DFT results

PdMnLa₂O₆ (P2₁/c) was studied in DFT (PBE), where its formation energy equals -2.28 eV/atom. Within DFT (r2SCAN), Ga₂NiZr₆ (P-62m) is found to have a formation energy of -0.44 eV/atom.